Calculated properties

orthorhombic Ag3Sn, (100)-plane biaxial strain: +2% | PET-OMat-S (machine-learned potential) | strain energy 3.722 meV atom⁻¹ | average of the two in-plane principal stresses (tension taken as positive) 1.396 GPa
Al6N5As (R3), (0001)-plane biaxial strain: +0.5% | SevenNet-l3i5 (machine-learned potential) | strain energy 0.630 meV atom⁻¹ | average of the two in-plane principal stresses (tension taken as positive) 1.636 GPa
BaSnF6 (barium hexafluorostannate) (Fm-3m), (111)-plane biaxial strain: +1.6% | DFT (PBEsol) | strain energy 0.241 meV atom⁻¹ | average of the two in-plane principal stresses (tension taken as positive) 0.380 GPa
HfSi4C4Sn (Cm), +3% biaxial strain in (001), no Poisson relaxation | PET-MAD-S 1.6 (machine-learned potential) | strain energy 26.21 meV atom⁻¹ | average of the two in-plane principal stresses (tension taken as positive) 9.539 GPa